{"compound": "amorphous In-Ga-Zn oxide (In:Ga:Zn = 10:1:1)", "system": "O atom (bonded to 2 In and 1 Ga; 2.87 Å from the defect) at interstitial H (charge -1; as H on metal; nearest metals In at 1.8 Å, In at 2.8 Å, Zn at 2.9 Å, Ga at 3.2 Å and In at 3.2 Å)", "method": "r2SCAN", "remark": "not checked against measurements; a learned potential made the glass; usually not the lowest form at this charge; includes a lasting rearrangement of the glass; without the cell's charged background, about 0.2 eV higher per unit of positive charge; with the core hole its sign may differ", "initial-state O 1s binding-energy shift (relative to its element's mean in the defect-free film) [eV]": -0.18, "initial-state O 1s binding-energy shift (relative to the same atom without the defect) [eV]": 0.15}
{"compound": "lone Ti adatom on 1.5% biaxially compressed Ni(111)", "method": "transition-state theory on RPBE", "remark": "not checked against measurements; only a scale, as the barrier is under 3 kT", "rate per path of hopping in the easiest direction (250 °C) [s⁻¹]": 2.6e+11, "rate per path of hopping in the easiest direction (400 °C) [s⁻¹]": 4.5e+11}
{"compound": "Mo", "space_group": "Im-3m, no. 229", "system": "random distribution of Mn on the Mo sublattice, defect-to-lattice-site ratio 3.0:100, initial spin moments aligned parallel", "method": "PBEsol", "shortest distance from Mn to the nearest Mn [Å]": 2.72, "shortest distance from Mn to the nearest Mo [Å]": 2.65, "shortest distance from Mo to the nearest Mo [Å]": 2.64}
{"compound": "bare Cu(111)", "system": "C atom (bonded to O and Co, and to Cu of the surface; one of 2 alike) of intact adsorbed Co(CO)3(NO), coverage 1.14 per nm²", "method": "RPBE ΔSCF on r2SCAN+rVV10 geometries", "remark": "its lab check passed, but had no case like this", "core-level C 1s binding energy (from the Fermi level, calibrated to one measured line) [eV]": 285.95}
{"compound": "zinc-blende ZnS", "space_group": "F-43m", "system": "interstitial Ta", "method": "HSE06", "remark": "a lower state may be missing; spin-orbit coupling matters here, and is left out; less sure for a partly filled d or f shell; a charge may not be stable; an unsure finite-size correction; the host's gap may be too narrow; this method missed its lab check", "transition level above valence band (+5/+3) [eV]": 0.06, "transition level below conduction band (+5/+3) [eV]": 3.32}
{"compound": "Ta((CH3)3CN)(HN(CH3)2)(NH) adsorbed on N-terminated ε-TaN(10-11)", "method": "rev-vdW-DF2", "shortest bond from adsorbate Ta to surface N [Å]": 2.15, "shortest bond from adsorbate Ta to surface Ta [Å]": 2.79, "shortest bond from adsorbate N to surface Ta [Å]": 2.09, "longest C-C bond length within the adsorbate [Å]": 1.54, "longest Ta-N bond length within the adsorbate [Å]": 2.26, "C-N bond length within the adsorbate [Å]": 1.48}
{"compound": "Si-substituted perovskite BaZrO3 (1 Si on Zr sites per 8 formula units)", "system": "stress-free, space group P1, pseudocubic axes a ≤ b ≤ c, single domain at 0 K and fixed strain", "method": "PBEsol", "remark": "the same calculation in r2SCAN+rVV10 missed its lab check; functionals disagree over twofold along one direction; functionals disagree on how polar it is; the cell is polar, so this may be a frozen ferroelectric's response; its symmetry isn't settled", "lowest principal static permittivity": 60.7, "middle principal static permittivity": 66.3, "highest principal static permittivity": 72.9}
{"compound": "an O vacancy near the interface of monoclinic HfO2(001) on amorphous SiO2", "system": "0.5 Å into the monoclinic HfO2 from interface 2, total charge 0, reaction: the O vacancy + H2 → 2 H on its cations", "method": "HISS", "remark": "one path at one site in one model; the start is hardly a minimum; not checked against measurements", "energy of the initial state relative to the neutral site alone and H2 in the gas [eV]": 1.45}
{"compound": "α-cristobalite SiO2(101) surface with 4.9 single silanol groups per nm²", "system": "O atom (in C9H24N3O3Zr; bonded to O and C; accepting 2 H bonds from O) of the adsorbed product of the step O-Zr(NEtMe)3* + O3 → O-Zr(NEtMe)2(NMeCHMe-OOOH)* (earlier: Zr(NEtMe)4 binds at O-H and loses NEtMe as HNEtMe), adsorption density 0.61 nm⁻²", "method": "PBEsol ΔSCF on r2SCAN+rVV10 geometries", "remark": "its lab check passed, but had no case like this; the product may have lower forms; less sure, as electrons probably drifted into a level that the hole pulls down", "core-level O 1s binding energy (from the vacuum level of the adsorbate-free surface, calibrated to one measured line) [eV]": 538.56, "core-level O 1s binding-energy shift (relative to the substrate's own line) [eV]": 0.62}
{"compound": "zircon-type ZrSiO4", "system": "Si monovacancy (VSi), spin state with total moment 0 μB for defect charge -2 and 1 μB for defect charge -3, metastable form of the defect at charge -2", "method": "DD-r2SCAN", "remark": "one charge is never the lowest (negative U); a lower electronic state was found; one vibration describes it poorly; such values missed their lab check", "Huang Rhys factor (charge -2, from the geometry of charge -3)": 54, "effective phonon energy (charge -2, along the -2/-3 configuration coordinate) [meV]": 45, "Huang Rhys factor (charge -3, from the geometry of charge -2)": 130, "effective phonon energy (charge -3, along the -2/-3 configuration coordinate) [meV]": 37}
{"compound": "wurtzite GaN", "system": "In-F pair (InGa–FN), charge +1, spin 1/2, about Cs symmetry, nucleus: Ga with 4 N at 1.93 to 1.95 Å, 3.26 Å from the atom with the most spin, mean of 2 alike", "method": "PBEsol on HSE06 geometries", "remark": "this charge is never the stable one; the isotropic part lacks core polarization", "isotropic ⁶⁹Ga hyperfine coupling a [MHz]": 37.3, "axial ⁶⁹Ga hyperfine coupling b (A∥ = a + 2b) [MHz]": 2.13}
{"compound": "2×1-reconstructed Si(001), otherwise H-terminated", "system": "reaction SiF4(g) → SiF3* + F* (dissociative adsorption) at neighbouring atoms of two dimers in one row (bare Si and bare Si), 2.36 nm² surface cell", "method": "transition-state theory on ωB97M-V//r2SCAN+rVV10", "remark": "r2SCAN+rVV10 missed its lab check on barriers", "log10 of the rate of crossing the barrier in s⁻¹ (from the gas at 1 Torr, per free site, 400 °C)": 2.2, "log10 of the rate of crossing the barrier in s⁻¹ (from the gas at 1 Torr, per free site, 600 °C)": 2.3, "log10 of the rate of crossing the barrier in s⁻¹ (from the gas at 1 Torr, per free site, 800 °C)": 2.4, "log10 of the rate of crossing the barrier in s⁻¹ (from the gas at 1 Torr, per free site, 1000 °C)": 2.5, "log10 of the rate constant of crossing the barrier in s⁻¹ (from the adsorbed state, 400 °C)": 10.4, "log10 of the rate constant of crossing the barrier in s⁻¹ (from the adsorbed state, 600 °C)": 10.7}
{"compound": "Ru(CH2CHCHCH2)(CO)3(a) → Ru(CO)3(a) + CH2CHCHCH2(a) on Ru(0001) precovered with 7.5 × 10¹⁴ CO/cm²", "system": "surface cell area 1.59 nm²", "method": "r2SCAN+rVV10//rev-vdW-DF2", "remark": "the same calculation in rev-vdW-DF2 missed its lab check on clean surfaces' barriers; the saddle has no imaginary mode on a rigid slab; it binds differently on the clean surface", "energy of the transition state less that on the clean surface, both relative to the gas [eV]": 2.14}
{"compound": "amorphous 1:4:1 indium-gallium-zinc oxide", "system": "Ga atom (bonded to 5 O at 1.87 to 2.10 Å), melt-quench model no. 5, without defects", "method": "LAK on r2SCAN geometries", "remark": "such values missed their lab check; a learned potential made the glass", "quadrupole coupling C_Q of ⁷¹Ga [MHz]": 15.5}
{"compound": "β-Ga2O3", "system": "Cd atom occupying a Ga lattice site (CdGa), charge +1, spin 1, on the Ga site with 6 O at a mean 2.00 Å, about Cs symmetry, nucleus: O with 3 Ga at 1.89 to 2.13 Å and 1 Cd at 2.13 Å, 2.99 Å from the atom with the most spin", "method": "PBEsol on HSE06 geometries", "isotropic ¹⁷O hyperfine coupling a [MHz]": -9.64, "axial ¹⁷O hyperfine coupling b (A∥ = a + 2b) [MHz]": -18.1, "net spin on the atom (in its Voronoi cell) [electrons]": 0.227}
{"compound": "added argon atom in amorphous WSi2", "system": "mean of the supercells, without zero-point correction", "method": "RPBE on rescaled r2SCAN geometries", "remark": "not checked against measurements; a site's energy may be too low, if the glass itself settled; a cell of the glass isn't fully settled; a most stable site has a host atom moved to another place, and a lower one may have been missed; a learned potential made the glass", "solution energy at the most stable site (per atom, from Ar gas) [eV]": 4.59}
{"compound": "Ge(110) surface covered with adsorbed chlorine", "system": "neutral Se atom on Ge's site, 1.36 nm² surface cell", "method": "RPBE//r2SCAN+rVV10", "remark": "r2SCAN+rVV10 missed its lab check; includes the strain of a crowded layer", "segregation energy from the sixth atomic layer to the top atomic layer (negative if favourable) [eV]": -1.01, "segregation energy from the sixth atomic layer to the fourth atomic layer (negative if favourable) [eV]": -0.17, "segregation energy from the sixth atomic layer to the top atomic layer, with that site's Cl gone to the gas as ½ Cl2 (negative if favourable) [eV]": -0.89}
{"compound": "adatom of F on the Se face of free-standing Janus 2H-WSSe monolayer", "method": "HSE06", "remark": "a charge is only barely stable; such values missed their lab check", "transition level above valence band (+1/0) [eV]": 0.06, "transition level below conduction band (+1/0) [eV]": 2.18, "transition level relative to the vacuum level (+1/0) [eV]": -5.76}
{"compound": "cyclo[C(CH3)(SiI2)CHCHCHCH] on the Si-terminated ZrSi2 (021) facet (axis convention c < a < b)", "method": "rev-vdW-DF2", "remark": "some starts fell apart, so it may be short-lived", "longest Si-I bond length within the adsorbate [Å]": 2.57}
{"compound": "oxidation of the Si–Si bond in the silicon cluster model Si(OH)3-Si(SiH3)3 by HO2⁻ in aqueous solution", "system": "3 more waters included explicitly, 1 mol dm⁻³ etchant, oxidation proceeds stepwise", "method": "r2SCAN-D4/SMD//B3LYP-D4", "remark": "this method missed its lab check", "Gibbs energy barrier at 25 °C (largest rise from the reactants or any minimum reached first) [kJ/mol]": 44.8, "log10 of the Eyring rate per bond in s⁻¹ (25 °C, 1 mol/L of etchant)": 4.9}
{"compound": "gas-phase dissociation SbMe2(OSiMe3) → SbMe(OSiMe3) + CH3", "method": "CCSD(T)//ωB97X-D3(BJ)", "remark": "not checked against measurements", "bond dissociation energy at 0 K [eV]": 2.53}
{"compound": "hexagonal La2O3", "space_group": "P-3m1, no. 164", "system": "Cu atom occupying a La lattice site (CuLa)", "method": "r2SCAN", "distance from the Cu atom to its nearest neighbour, O (charge -4) [Å]": 2.20, "displacement of the Cu atom from the lattice site (charge -4) [Å]": 1.70}
{"compound": "amorphous Ga-Zn oxide (Ga:Zn = 2:1)", "system": "O atom (bonded to 3 Ga; 2.88 Å from the defect) at an O vacancy (charge 0; the missing O was bonded to 2 Ga and 1 Zn; nearest metals Ga at 1.4 Å, Ga at 1.6 Å, Zn at 2.4 Å, Ga at 3.1 Å and Ga at 3.3 Å)", "method": "LAK on r2SCAN geometries", "remark": "such values missed their lab check; a learned potential made the glass", "quadrupole coupling C_Q of ¹⁷O [MHz]": 5.73}
{"compound": "monoclinic ZrO2", "space_group": "P21/c, no. 14", "system": "Pd atom occupying a Zr lattice site (PdZr), charge +2, spin 1, about C1 symmetry, nucleus: Zr with 7 O at 2.03 to 2.33 Å, 2.33 Å from the atom with the most spin", "method": "r2SCAN on HSE06 geometries", "remark": "not checked against measurements; a lower, rearranged state exists", "quadrupole coupling eQVzz/h of ⁹¹Zr [MHz]": -47.2}